Computed values

| Crystal | Space group | Case | Functional | Remark | Result |
|---|---|---|---|---|---|
| NdFe4Co | P-6m2, #187 | - | r²SCAN+DMFT at 600 K with a fixed double counting, paramagnetic, with an assumed rate for phonons | - | ρ(T = 600 K) calculated within DMFT 88 μΩ-cm; paramagnetic DMFT Seebeck coefficient at 600 K 1 uV/K |
| W3MnB4 | Pmm2, #25 | - | r²SCAN+DMFT at 600 K with a fixed double counting, paramagnetic, with an assumed rate for phonons | - | ρ(T = 600 K) calculated within DMFT 66 μΩ-cm; DMFT Seebeck coefficient at 600 K 1.9 uV/K |
| Fe2Co3Si | P-3m1, #164 | double counting: fixed, bands: r2scan, kelvin: 600 | r²SCAN+DMFT at 600 K with a fixed double counting, paramagnetic, with an assumed rate for phonons | - | ρ(T = 600 K) calculated within DMFT 154.7 μΩ-cm; paramagnetic DMFT Seebeck coefficient at 600 K -23 uV/K |
| FeCo3 | Pm-3m | - | r²SCAN+DMFT at 600 K with a fixed double counting, paramagnetic, with an assumed rate for phonons | - | ρ(T = 600 K) calculated within DMFT 35 μΩ-cm; DMFT Seebeck coefficient at 600 K 9.5 uV/K |
| Tc4FeAl5 | Pmmm, #47 | - | r²SCAN+DMFT at 600 K with a fixed double counting, paramagnetic, with an assumed rate for phonons | with mostly assumed scattering | ρ(T = 600 K) calculated within DMFT 20 μΩ-cm |
| TaMnSi | P-62m, #189 | - | r²SCAN+DMFT at 600 K with a fixed double counting, paramagnetic, with an assumed rate for phonons | with mostly assumed scattering | ρ(T = 600 K) calculated within DMFT 121 μΩ-cm |
| Mn2Fe5Al | R-3m, #166 | double counting: fixed, bands: r2scan, kelvin: 600 | r²SCAN+DMFT at 600 K with a fixed double counting, paramagnetic, with an assumed rate for phonons | - | ρ(T = 600 K) calculated within DMFT 133 μΩ-cm; DMFT Seebeck coefficient at 600 K 4.4 uV/K |
| Fe5Cu4 | I4/mmm, #139 | - | r²SCAN+DMFT at 600 K with a fixed double counting, paramagnetic, with an assumed rate for phonons | - | ρ(T = 600 K) calculated within DMFT 106 μΩ-cm; paramagnetic DMFT Seebeck coefficient at 600 K -7 uV/K |
| La3Os2O10 | C2/m | - | r²SCAN+DMFT at 600 K, paramagnetic, with an assumed rate for phonons | - | ρ(T = 600 K) calculated within DMFT 1379 μΩ-cm |
| TaMn3Ni12 | P4/mmm, #123 | - | r²SCAN+DMFT at 600 K with a fixed double counting, paramagnetic, with an assumed rate for phonons | - | ρ(T = 600 K) calculated within DMFT 124 μΩ-cm; DMFT Seebeck coefficient at 600 K 26.3 uV/K |
| CoOs3 | Pmmm, #47 | - | r²SCAN+DMFT at 600 K with a fixed double counting, paramagnetic, with an assumed rate for phonons | with mostly assumed scattering | ρ(T = 600 K) calculated within DMFT 31 μΩ-cm; DMFT Seebeck coefficient at 600 K -4.9 uV/K |
| Y2Ti2Co15 | R-3m, #166 | - | r²SCAN+DMFT at 600 K with a fixed double counting, paramagnetic, with an assumed rate for phonons | - | ρ(T = 600 K) calculated within DMFT 84.6 μΩ-cm |
| Ti4MoCo3 | P4/mmm, #123 | - | r²SCAN+DMFT at 600 K with a fixed double counting, paramagnetic, with an assumed rate for phonons | with mostly assumed scattering | ρ(T = 600 K) calculated within DMFT 50 μΩ-cm; DMFT Seebeck coefficient at 600 K -6.1 uV/K |
| Dy2Fe14Al3 | R-3m, #166 | - | r²SCAN+DMFT at 600 K with a fixed double counting, paramagnetic, with an assumed rate for phonons | - | ρ(T = 600 K) calculated within DMFT 139 μΩ-cm |
| FeNi2B | Pnma, #62 | - | r²SCAN+DMFT at 600 K with a fixed double counting, paramagnetic, with an assumed rate for phonons | - | ρ(T = 600 K) calculated within DMFT 119 μΩ-cm; DMFT Seebeck coefficient at 600 K -4.4 uV/K |
| Fe2Co3Ge | P-3m1, #164 | double counting: fixed, bands: r2scan, kelvin: 600 | r²SCAN+DMFT at 600 K with a fixed double counting, paramagnetic, with an assumed rate for phonons | - | ρ(T = 600 K) calculated within DMFT 155 μΩ-cm; DMFT Seebeck coefficient at 600 K -23.1 uV/K |